## MoSeTe, 2D sheet, in-plane εxx = εyy = -1.2%
LDA results
E_strain: 4.431 meV per atom
average in-plane stress (tensile positive): -1.684 N/m

## wurtzite InAs (space group P63mc), -3% biaxial strain in the (0001) plane
GFN1-xTB (tight binding) results
E_strain: 13.58 meV per atom
avg. in-plane stress (+ = tension): -2.601 GPa

## LiNbO3 (space group C2/m), biaxially strained by +2% in the (001) plane, cell otherwise fixed
MACE-MPA-0+D3(BJ) (machine-learned potential) results
E_strain: 7.166 meV per atom
avg. in-plane stress (+ = tension): 4.606 GPa

## MgGeO3 (space group R32), biaxially strained by +2.4% in the (0001) plane, cell otherwise fixed
SevenNet-l3i5 (machine-learned potential) results
E_strain: 14.56 meV per atom
avg. in-plane stress (+ = tension): 9.182 GPa

## ZnSiO3 (space group Ibam), biaxially strained by +3% in the (001) plane, cell otherwise fixed
PBEsol results
remark: doubtful
E_strain: 17.53 meV per atom

## ordered AlSb0.25As0.75 (space group P-43m), +2.25% biaxial strain parallel to (001)
PET-MAD-S 1.6 (machine-learned potential) results
E_strain: 6.835 meV per atom
avg. in-plane stress (+ = tension): 2.001 GPa

## ZnAl6SiN8 (space group Pm), -0.75% biaxial strain parallel to (010)
PET-OMat-S (machine-learned potential) results
E_strain: 1.339 meV per atom
avg. in-plane stress (+ = tension): -2.784 GPa

## ZrS2, 2D sheet, in-plane εxx = εyy = +1.5%
PBE results
E_strain: 5.225 meV per atom
average in-plane stress (tensile positive): 1.665 N/m

## beta-Ge3N4 (space group P63/m), +1.5% biaxial strain in the (0001) plane
PBE results
remark: doubtful: it includes the strain energy of another functional's geometry
E_strain: -7.401 meV per atom

## ordered W0.875Mo0.125 (space group C2/m), +1% biaxial strain parallel to (001)
EAM (force field) results
E_strain: 5.363 meV per atom
avg. in-plane stress (+ = tension): 5.352 GPa

## FeNiB (space group Fmmm), ε = +3% along [001], all other strain components zero
PBEsol results
remark: doubtful
E_strain: 9.974 meV per atom

## RbKAs2F12 (space group P-1), +0.8% biaxial strain parallel to (001)
MACE-MPA-0 (machine-learned potential) results
E_strain: 0.198 meV per atom
avg. in-plane stress (+ = tension): 0.266 GPa

## ordered Ta0.8Nb0.2C (space group R-3m), biaxially strained by +3% in the (0001) plane, cell otherwise fixed
SevenNet-0 (machine-learned potential) results
E_strain: 40.70 meV per atom
avg. in-plane stress (+ = tension): 18.22 GPa

## TeO2 (space group P43212), +0.8% biaxial strain in the (001) plane
PET-OMat-S (machine-learned potential) results
E_strain: 0.431 meV per atom
avg. in-plane stress (+ = tension): 0.527 GPa

## ordered SnS0.8Se0.2 (space group Immm), +1% biaxial strain parallel to (001)
PET-MAD-S 1.6 (machine-learned potential) results
E_strain: 1.384 meV per atom
avg. in-plane stress (+ = tension): 0.892 GPa

## w-BN (space group P6_3mc), biaxially strained by +2.4% in the (0001) plane, cell otherwise fixed
PBE results
E_strain: 20.06 meV per atom
avg. in-plane stress (+ = tension): 22.63 GPa